Simulation summary

r²SCAN predicts that Sr3Rh4Zn4 (I-43m) has an electronic density of states at the Fermi level N(EF) of 0.095 per eV per atom.

r²SCAN predicts that orthorhombic NaPd3Si2 (Imm2, no. 44) has an unscreened Drude plasma frequency ħω_p of 3.12 eV, a minimum unscreened plasma energy over polarizations of 2.95 eV, a lowest plasmon frequency of 16.44 eV, a plasmonic FOM (−Re ε/Im ε) at 633 nm of 0.26, a solar absorptance of an opaque sample of 47 % and a visible light transmission (VLT) through a 10 nm film of 33 %.

r²SCAN gives Rh5Pt4Ga4 (I4/m) a reflectivity (450 nm) of 59 %, a reflectivity (550 nm) of 61 %, a reflectivity (633 nm) of 63 % and a reflectivity (650 nm) of 64 %.

r2SCAN with spin–orbit coupling predicts that Na2ZrI6 (R-3) has a spin-splitting energy ΔE (VB) of 0.00 meV, a linear-in-k valence-band spin-splitting parameter of 0.00 eV Å, a spin-orbit-induced spin splitting in the conduction band of 0.00 meV and a conduction-band spin-splitting coefficient α of 0.00 eV Å.

r2SCAN+rVV10 shifted to the HSE06 gap predicts that monoclinic Sr6Si2NH (P21/c, no. 14) has a refractive index at 589 nm in a direction 19° from the a axis of 4.05, an index of refraction along b at a wavelength of 589 nm of 4.17 and a n (λ = 589 nm, E at 54° to c) of 4.19.

r²SCAN gives tetragonal BaCuIn2Ge (I4mm, no. 107) a Ba 5d partial density of states at the Fermi level per eV per Ba atom of 0.30, a Cu 3d partial density of states at the Fermi level per eV per Cu atom of 0.082, an In 5s partial density of states at the Fermi level per eV per In atom of 0.078, an In 5p partial density of states at the Fermi level per eV per In atom of 0.24, a Ge 4s partial density of states at the Fermi level per eV per Ge atom of 0.009 and a Ge 4p partial density of states at the Fermi level per eV per Ge atom of 0.31.

r2SCAN shifted to the HSE06 gap gives tetragonal NiSi3P4 (I-42m, no. 121) a long-wavelength index of refraction of 3.81, a high-frequency relative permittivity of 14.5, a n(589 nm) of 4.63, a Δn (long-wavelength limit) of 0.108, a birefringence value (Δn) at λ = 589 nm of 0.349 and an energy at which direct absorption first reaches 1 per micrometre of 1.29 eV.

r2SCAN+U+rVV10 predicts that orthorhombic Cs2GaTiI6 (Immm, no. 71) has a hole effective mass along the b axis of 0.62 m_e, an a-axis hole effective mass of 0.65 m_e and a hole effective mass along the c axis of 0.70 m_e.

r2SCAN+rVV10 gives monoclinic Na3YBi2Se6 (C2/m, no. 12) an energy above hull (E_hull) of 2 meV atom⁻¹, a cohesive energy of the solid of 3.66 eV/atom, a density ρ of 5.59 g/cm^3 and a ΔHf (incl. SOC) of -1.182 eV/atom.

r2SCAN with spin–orbit coupling gives garnet-type Na3Sc2V3O12 a spin-splitting energy ΔE (VB) of 0.00 meV, a linear-in-k valence-band spin-splitting parameter of 0.00 eV Å, a spin-orbit-induced spin splitting in the conduction band of 0.00 meV and a conduction-band spin-splitting coefficient α of 0.00 eV Å.

r²SCAN gives Y3AuO6 (P-1) an avg. Bader charge (Y) of 2.24 e, an avg. Bader charge (Au) of 1.12 e and an avg. Bader charge (O) of -1.30 e.

r²SCAN gives hexagonal Y2O2S (P-3m1, no. 164) an in-plane (ab) electron effective mass of 0.64 m_e and an effective electron mass in the c direction of 0.87 m_e.

r²SCAN gives orthorhombic Ca2Pd2Cd (Immm, no. 71) an optical absorption per unit volume of a small spherical particle in water between 400 and 700 nm of 30 μm²/μm³ and an optical absorption per unit volume of a small spherical particle in water between 700 and 1350 nm of 7.5 μm²/μm³.

r²SCAN predicts that orthorhombic WRh2Cu (Pmmn, no. 59) has a CIELAB lightness L* of 81, a CIE a* of 2, a b* coordinate in CIELAB colour space of -1 and a chroma C* of 2.

r2SCAN+U+rVV10 predicts that monoclinic TlTi2Br6 (C2/m, no. 12) has a magnetic polarization J of 0.12 T.

r2SCAN+rVV10 gives monoclinic Sr8PtGa2 (C2/m, no. 12) a Ga atomic magnetic moment μ(Ga) of 0.07 Bohr magnetons.

r2SCAN+rVV10 gives BaYAlTe4 (P21/m) a tellurium 5p occupation number per atom of 4.8 and a VBM-referenced center of mass of the occupied Te 5p partial DOS of -2.26 eV.

r²SCAN predicts that YIrP (I41md) has a shear modulus μ of 50.6 GPa, an elastic modulus of 137 GPa, a Poisson's ratio ν of 0.35, a density ρ of 9.26 g/cm^3, a bulk modulus B of 153 GPa and a universal anisotropy index (5G_V/GR + KV/KR − 6) of 0.20.

HSE06 gives monoclinic Rb2Pm2PaS6 (C2/m, no. 12) (remark: 4f levels left out) a calculated minimum direct band gap of 1.88 eV.

r²SCAN gives tetragonal La3Pd2Si2N3 (I4/mmm, no. 139) a dip position in the reflection spectrum of 630 nm and a reflectivity at the dip of 23 %.

r²SCAN predicts that the 119Sn Mössbauer spectrum of Sn(PO4)(OH) (P-1) has a ⟨δ⟩ relative to CaSnO3 or SnO2 of -0.18 mm/s.

r²SCAN predicts that tetragonal Pd6SnSb (P4/mmm, no. 123) has a real part of the relative permittivity at 633 nm of -8.5 and an imaginary part of the dielectric constant at a wavelength of 633 nm of 35.

r2SCAN shifted to the HSE06 gap gives monoclinic Li3In2(PO4)3 (P21/c, no. 14) an energy at which direct absorption first reaches 1 per micrometre of 6.71 eV, a calculated onset energy in excess of the band gap Eg of 0.85 eV, an energy at which direct absorption first reaches 10 per micrometre of 7.35 eV, a direct absorption coefficient at 589 nm of 0.00 per μm and a limiting efficiency of a 0.5-micrometre-thick solar cell based on the direct absorption spectrum of 0.0 %.

r2SCAN+rVV10 shifted to the HSE06 gap gives Sr8ON4 (F-43m) a long-wavelength index of refraction of 2.97, a high-frequency relative permittivity of 8.82, a n(589 nm) of 2.60, an energy at which direct absorption first reaches 1 per micrometre of 1.03 eV, a calculated onset energy in excess of the band gap Eg of 0.18 eV and an energy at which direct absorption first reaches 10 per micrometre of 1.08 eV.